DFT results

crystal  system  theory  remark  result
amorphous InGaZnO_x (In/Ga/Zn molar ratio 1/3/2)  In atom (with a share of the trapped electrons; neighbours O at 2.23, 2.37, 2.50 and 2.50 Å; nearest metal Zn at 2.98 Å; 2.7 Å from the defect) at interstitial H (charge -1; as a hydroxyl; nearest metals Zn at 2.5 Å, In at 2.7 Å, Ga at 2.8 Å, In at 2.8 Å and In at 3.0 Å)  HSE06 on r²SCAN geometries  such values missed their lab check, which had only other elements; a learned potential made the glass; metals trap two of the electrons, and in HSE06 such forms are almost never as stable as charge +1; includes a lasting rearrangement of the glass  ¹¹⁵In C_Q -279 MHz; quadrupolar asymmetry 0.21
low-density a-InGaZnO4 (ρ = 5.24 g/cm³)  O atom (bonded to 2 In and 1 Zn; 2.56 Å from the defect) at an O vacancy (charge 0; the missing O was bonded to 1 In, 1 Ga and 1 Zn; nearest metals Ga at 1.4 Å, Zn at 1.8 Å, In at 2.2 Å, Zn at 3.0 Å and In at 3.5 Å)  HSE06 on r²SCAN geometries  such values missed their lab check; a learned potential made the glass  nuclear quadrupole coupling constant C_Q of ¹⁷O -5.74 MHz
Si(001)/SiO2/Hf0.5Zr0.5O2 stack  model's 2 O atoms bonded to one Si and one Zr in the amorphous Hf0.5Zr0.5O2 in a stack  PBEsol on HSE06 geometries  atoms' shifts narrowly missed their lab check; one small model of the interface; includes this model's interface dipole  mean initial-state O 1s chemical shift referenced to the average binding energy in the interior of the amorphous SiO2 on the upper channel surface -0.72 eV; minimum initial-state O 1s core-level shift relative to the mean binding energy inside the amorphous SiO2 on the top surface of the channel -1.03 eV; upper end of the range of initial-state oxygen 1s XPS shifts from the mean peak position inside the amorphous SiO2 covering the channel's top face -0.42 eV
cleavage of the Si–N bond of the silicon nitride cluster model Si(NH2)2F-NHSiH3 by HF in aqueous solution  1 further explicit water, etchant at 1 mol/L, associative path  ωB97M-V/SMD//B3LYP-D4  this method missed its lab check; the change with temperature is unreliable; probably overstates the barrier, as another protonated group would leave first; ωB97M-V's Si-N barriers are far below those from measured etch rates  Gibbs free energy barrier at 80 °C (largest rise from the reactants or any preceding minimum) 86.4 kJ mol⁻¹; log10 of the reaction rate per bond in 1/s from the Eyring equation at 80 °C with 1 M etchant 0.1